DFT results

Task: estimate the CCSD(T)//PBE0-D3(BJ) result for the gas-phase reaction SiH(NMe2)3 + H2O → SiH(NMe2)2(OH) + HNMe2 (remark: not checked against measurements).
Answer: heat of reaction at 298 K (ΔH, negative if exothermic) -40.1 kJ/mol

Task: estimate the PW6B95-D3(BJ)//ωB97X-D3(BJ) result for the reaction of Sn(CH3)4 with SiH4 to form Sn(SiH3)(CH3)3 and CH4 in the gas phase (remark: not checked against measurements).
Answer: heat of reaction ΔH at 298 K -46.2 kJ/mol